Q: What does PBE0-D3(BJ) give for gaseous YCp3(thf) (thf: tetrahydrofuran)?
A: The μ is 5.06 D, the E(HOMO) is -5.26 eV, the calculated HOMO-LUMO separation is 4.78 eV, the ZPVE is 975.0 kJ/mol, the absolute entropy at 298 K (standard state) is 612 J/(mol K) and the harmonic wavenumber of the most intense infrared absorption is 791 cm-1.

Task: estimate the ωB97X-D3(BJ) result for gaseous WO(CH3N(CH3)NH)Cl3.
Answer: μ 8.22 D

Q: What does ωB97M-V without VV10//ωB97X-D3(BJ) give for gaseous RuO (name: ruthenium monoxide)?
A: The dipole moment μ is 4.11 D.

Task: estimate the PBE0-D3(BJ) result for gaseous CH2Cl2.
Answer: μ 1.62 D, E(HOMO) -8.72 eV, calculated HOMO-LUMO separation 8.24 eV, ZPVE 77.4 kJ/mol, absolute entropy at 298 K (standard state) 270 J/(mol K) and harmonic wavenumber of the most intense infrared absorption 770 cm-1

Q: What does ωB97M-V without VV10//ωB97X-D3(BJ) give for gaseous In(CF3) (name: (trifluoromethyl)indium)?
A: The dipole moment μ is 3.73 D.

Task: estimate the ωB97X-D3(BJ) result for gaseous Ti(SiH2I)I3.
Answer: μ 1.37 D

Task: estimate the PBE0-D3(BJ) result for gaseous MgBr.
Answer: μ 3.36 D, E(HOMO) -5.75 eV, calculated HOMO-LUMO separation 2.86 eV, ZPVE 2.2 kJ/mol, absolute entropy at 298 K (standard state) 245 J/(mol K) and harmonic wavenumber of the most intense infrared absorption 363 cm-1

Task: estimate the scalar-relativistic r2SCAN result for the P + V system (two neutral atoms in free space) (lowest electronic state found, positive if the V end is positive).
Answer: μ at 1.6 Å separation 2.49 D, μ at 1.8 Å separation 3.41 D and μ at 2 Å separation 4.01 D

Q: What does ωB97M-V without VV10//ωB97X-D3(BJ) give for gaseous Si(CF3)2 (name: bis(trifluoromethyl)silicon)?
A: The dipole moment μ is 2.11 D.

Q: What does PBE0-D3(BJ) give for gaseous SiHCl3?
A: The molecular dipole moment is 0.80 D, the HOMO energy (E_HOMO) is -9.41 eV, the calculated HOMO/LUMO gap, ΔE(H-L) is 8.99 eV, the zero-point vibrational energy is 37.0 kJ/mol and the standard molar entropy S°_m(298 K) is 315 J/(mol K).

Task: estimate the scalar-relativistic r2SCAN result for an isolated pair of neutral Cs and La atoms (lowest electronic state found, positive if the La end is positive).
Answer: μ at 0.35 Å separation -1.04 D, μ at 0.4 Å separation -0.57 D, μ at 0.45 Å separation -0.81 D, μ at 0.5 Å separation 0.82 D, μ at 0.6 Å separation 0.24 D and μ at 0.7 Å separation -0.36 D

Q: What does scalar-relativistic r2SCAN give for the B + Kr system (two neutral atoms in free space) (lowest electronic state found, positive if the Kr end is positive)?
A: The μ at 1.5 Å separation is 5.51 D, the μ at 1.6 Å separation is 5.28 D, the μ at 1.8 Å separation is 4.53 D, the μ at 2 Å separation is 3.61 D, the μ at 2.2 Å separation is 2.75 D and the μ at 2.4 Å separation is 2.02 D.

Q: What does PBE0-D3(BJ) give for gaseous NbCp(CO)4?
A: The molecular dipole moment is 4.04 D, the HOMO energy (E_HOMO) is -6.12 eV, the calculated HOMO/LUMO gap, ΔE(H-L) is 4.48 eV, the zero-point vibrational energy is 309.3 kJ/mol and the standard molar entropy S°_m(298 K) is 468 J/(mol K).

Q: What does rev-vdW-DF2 give for gaseous Al2(C5H9O2)2(Et)4 (C5H9O2 has SMILES [O-]CC1CCCO1) (from the crystal with space group P21/c, 4 formula units per primitive cell)?
A: The μ is 0.00 D, the mean distance between bonded aluminum and oxygen atoms is 2.016 angstrom and the mean distance between bonded aluminum and carbon atoms is 1.990 angstrom.

Task: estimate the ωB97X-D3(BJ) result for gaseous Hf(OSiH2OSiH2OSiH2I)I3.
Answer: μ 4.52 D

Q: What does scalar-relativistic r2SCAN give for the Y + Pd system (two neutral atoms in free space) (lowest electronic state found, positive if the Pd end is positive)?
A: The μ at 0.3 Å separation is 0.85 D, the μ at 0.35 Å separation is 0.34 D, the μ at 0.4 Å separation is 1.03 D, the μ at 0.45 Å separation is 2.03 D, the μ at 0.5 Å separation is -2.30 D and the μ at 0.6 Å separation is -4.48 D.

Task: estimate the ωB97M-V without VV10//ωB97X-D3(BJ) result for gaseous styrene.
Answer: dipole moment μ 0.15 D and mean static electronic polarizability ⟨α⟩ 14.8 Å^3

Q: What does PBE0-D3(BJ) give for gaseous TiF4(NCMe) (NCMe: acetonitrile)?
A: The μ is 8.17 D, the E(HOMO) is -10.75 eV, the calculated HOMO-LUMO separation is 8.64 eV, the ZPVE is 148.3 kJ/mol, the absolute entropy at 298 K (standard state) is 422 J/(mol K) and the harmonic wavenumber of the most intense infrared absorption is 774 cm-1.

Q: What does scalar-relativistic r2SCAN give for the N + Bi system (two neutral atoms in free space) (lowest electronic state found, positive if the Bi end is positive)?
A: The μ at 0.5 Å separation is 2.41 D, the μ at 0.6 Å separation is 3.23 D, the μ at 0.7 Å separation is -0.60 D, the μ at 0.8 Å separation is -0.94 D, the μ at 0.9 Å separation is -0.85 D and the μ at 1 Å separation is -1.89 D.

Task: estimate the ωB97M-V without VV10//ωB97X-D3(BJ) result for gaseous CFI2 (name: fluorodiiodomethyl radical).
Answer: dipole moment μ 0.80 D

Q: What does ωB97M-V without VV10//ωB97X-D3(BJ) give for gaseous RhCp(CO)(NMe3) (name: carbonyl(cyclopentadienyl)(trimethylamine)rhodium)?
A: The dipole moment μ is 4.12 D.

Task: estimate the scalar-relativistic r2SCAN result for an isolated pair of neutral Ti and Au atoms (lowest electronic state found, positive if the Au end is positive).
Answer: μ at 1.3 Å separation -4.72 D, μ at 1.4 Å separation -1.57 D, μ at 1.5 Å separation -1.96 D, μ at 1.6 Å separation 0.30 D, μ at 1.8 Å separation -0.83 D and μ at 2 Å separation -0.97 D

Task: estimate the scalar-relativistic r2SCAN result for an isolated pair of neutral Br and Pd atoms (lowest electronic state found, positive if the Pd end is positive).
Answer: μ at 0.7 Å separation 0.18 D, μ at 0.8 Å separation -1.27 D, μ at 0.9 Å separation -0.76 D, μ at 1 Å separation 0.05 D, μ at 1.1 Å separation 0.83 D and μ at 1.2 Å separation 0.61 D

Q: What does PBE0-D3(BJ) give for gaseous Ag(hfac)(PF3) (hfac: hexafluoroacetylacetonato)?
A: The μ is 4.40 D, the E(HOMO) is -7.50 eV, the calculated HOMO-LUMO separation is 5.21 eV, the ZPVE is 202.1 kJ/mol, the absolute entropy at 298 K (standard state) is 607 J/(mol K) and the harmonic wavenumber of the most intense infrared absorption is 1715 cm-1.

Task: estimate the scalar-relativistic r2SCAN result for the Sr + Ag system (two neutral atoms in free space) (lowest electronic state found, positive if the Ag end is positive).
Answer: μ at 2.2 Å separation -1.82 D, μ at 2.4 Å separation -2.10 D and μ at 2.6 Å separation -2.44 D

Task: estimate the ωB97M-V without VV10//ωB97X-D3(BJ) result for gaseous YCl2 (name: yttrium dichloride).
Answer: dipole moment μ 2.98 D

Task: estimate the scalar-relativistic r2SCAN result for an isolated pair of neutral Ge and Nb atoms (lowest electronic state found, positive if the Nb end is positive).
Answer: μ at 1.3 Å separation 2.32 D, μ at 1.4 Å separation 2.55 D, μ at 1.5 Å separation 2.69 D, μ at 1.6 Å separation 0.93 D, μ at 1.8 Å separation 1.58 D and μ at 2 Å separation 2.24 D

Q: What does ωB97X-D3(BJ) give for gaseous Al(N(SiH3)2)(CH3)2?
A: The μ is 1.39 D.

Q: What does scalar-relativistic r2SCAN give for the Be + Zn system (two neutral atoms in free space) (lowest electronic state found, positive if the Zn end is positive)?
A: The μ at 1.4 Å separation is 0.85 D, the μ at 1.5 Å separation is 0.85 D, the μ at 1.6 Å separation is 0.85 D, the μ at 1.8 Å separation is 0.45 D, the μ at 2 Å separation is 0.42 D and the μ at 2.2 Å separation is 0.41 D.

Q: What does ωB97X-D3(BJ) give for gaseous Hf(NHSi(NH2)3)CpCl2?
A: The μ is 4.10 D.

Q: What does ωB97M-V without VV10//ωB97X-D3(BJ) give for gaseous ZrCp2Me2 (name: bis(cyclopentadienyl)dimethylzirconium)?
A: The dipole moment μ is 2.05 D.

Task: estimate the ωB97M-V without VV10//ωB97X-D3(BJ) result for gaseous Sn(acac) (name: (acetylacetonato)tin).
Answer: dipole moment μ 2.99 D